We ran r²SCAN+rVV10 shifted to the HSE06 gap on AcSBr (space group P2₁/c) and found that its refractive index at long wavelengths is 2.11, its electronic permittivity is 4.46, its refractive index at 589 nm is 2.18, its birefringence at long wavelengths is 0.067, its birefringence at 589 nm is 0.081 and its Abbe number is 23.
We ran r²SCAN+rVV10 shifted to the HSE06 gap on Rb2HgTiS4 (space group Fddd) and found that its refractive index at long wavelengths is 2.16, its electronic permittivity is 4.68, its refractive index at 589 nm is 2.30, its birefringence at long wavelengths is 0.089, its birefringence at 589 nm is 0.082 and its Abbe number is 10.
We ran r²SCAN+U+rVV10 shifted to the HSE06 gap on HgFe₂Br₆Cl₂ (space group P-3) and found that its refractive index at long wavelengths is 2.02, its electronic permittivity is 4.09, its refractive index at 589 nm is 2.19, its birefringence at long wavelengths is 0.008, its birefringence at 589 nm is 0.012 and its onset of direct absorption at 1 per μm is 2.75 eV.
We ran r²SCAN shifted to the HSE06 gap on Li₈P₂Se (space group Immm) and found that its refractive index at long wavelengths is 2.44, its electronic permittivity is 5.97, its refractive index at 589 nm is 2.62, its birefringence at long wavelengths is 0.068, its birefringence at 589 nm is 0.101 and its onset of direct absorption at 1 per μm is 2.94 eV.
We ran r²SCAN+rVV10 shifted to the HSE06 gap on C₁₂H₁₄N₂O (space group P-1) and found that its refractive index at long wavelengths is 1.81, its electronic permittivity is 3.29, its refractive index at 589 nm is 1.94, its birefringence at long wavelengths is 0.507, its birefringence at 589 nm is 0.650 and its onset of direct absorption at 1 per μm is 2.24 eV.
When RbGd₂Ag₃Te₅ (space group Cmcm) is calculated with r²SCAN+rVV10 shifted to the HSE06 gap, the refractive index at long wavelengths is 2.91, the electronic permittivity is 8.47, the refractive index at 589 nm is 3.56, the birefringence at long wavelengths is 0.184, the birefringence at 589 nm is 0.381 and the onset of direct absorption at 1 per μm is 1.84 eV.
We ran r²SCAN+rVV10 shifted to the HSE06 gap on CsNp2Cl6 (space group C2/m) and found that its refractive index at long wavelengths is 1.81, its electronic permittivity is 3.28, its refractive index at 589 nm is 1.67, its birefringence at long wavelengths is 0.215, its birefringence at 589 nm is 0.295 and its onset of direct absorption at 1 per μm is 1.43 eV.
When Cs3NaNp2O9 (space group P-3m1) is calculated with r²SCAN shifted to the HSE06 gap, the refractive index at long wavelengths is 2.08, the electronic permittivity is 4.34, the refractive index at 589 nm is 2.18, the birefringence at long wavelengths is 0.001, the birefringence at 589 nm is 0.003 and the Abbe number is 13.
We ran r²SCAN shifted to the HSE06 gap on Sr₄Rh₂ZrO₉ (space group P321) and found that its refractive index at long wavelengths is 2.09, its electronic permittivity is 4.36, its refractive index at 589 nm is 2.14, its birefringence at long wavelengths is 0.203, its birefringence at 589 nm is 0.229 and its Abbe number is 27.
When GaSnCl3 (space group R-3) is calculated with r²SCAN+rVV10 shifted to the HSE06 gap, the refractive index at long wavelengths is 2.13, the electronic permittivity is 4.56, the refractive index at 589 nm is 2.23, the birefringence at long wavelengths is 0.046, the birefringence at 589 nm is 0.068 and the Abbe number is 16.
We ran r²SCAN shifted to the HSE06 gap on La₃CmO₄Cl₄ (space group Pmm2) and found that its refractive index at long wavelengths is 1.97, its electronic permittivity is 3.87, its refractive index at 589 nm is 2.00, its birefringence at long wavelengths is 0.031, its birefringence at 589 nm is 0.032 and its Abbe number is 46.
When RbGdBeS₃ (space group Cmcm) is calculated with r²SCAN+rVV10 shifted to the HSE06 gap, the refractive index at long wavelengths is 2.13, the electronic permittivity is 4.55, the refractive index at 589 nm is 2.22, the birefringence at long wavelengths is 0.116, the birefringence at 589 nm is 0.139 and the Abbe number is 18.
When Sr₂NbMoO₆ (space group P2₁/c) is calculated with r²SCAN+U shifted to the HSE06 gap, the refractive index at long wavelengths is 2.39, the electronic permittivity is 5.73, the refractive index at 589 nm is 2.81, the birefringence at long wavelengths is 0.037, the birefringence at 589 nm is 0.098 and the onset of direct absorption at 1 per μm is 2.40 eV.
When suredaite (PbSnS₃) is calculated with r²SCAN+rVV10 shifted to the HSE06 gap, the refractive index at long wavelengths is 2.96, the electronic permittivity is 8.76, the refractive index at 589 nm is 3.31, the birefringence at long wavelengths is 0.042, the birefringence at 589 nm is 0.031 and the onset of direct absorption at 1 per μm is 1.82 eV.
When GaAlTeS (space group P3m1) is calculated with r²SCAN shifted to the HSE06 gap with spin–orbit coupling, the refractive index at long wavelengths is 2.69, the electronic permittivity is 7.24, the refractive index at 589 nm is 2.96, the birefringence at long wavelengths is 0.149, the birefringence at 589 nm is 0.132 and the onset of direct absorption at 1 per μm is 1.90 eV.
When C₁₆H₁₆BFeP (space group P-1) is calculated with r²SCAN+rVV10 shifted to the HSE06 gap, the refractive index at long wavelengths is 1.81, the electronic permittivity is 3.26, the refractive index at 589 nm is 1.84, the birefringence at long wavelengths is 0.171, the birefringence at 589 nm is 0.197 and the Abbe number is 31.